Calculated properties

When cubic Zn7Sn (Fm-3m) is calculated with MACE-MPA-0 (machine-learned potential), the mean atomic volume is 17.0 A^3/atom.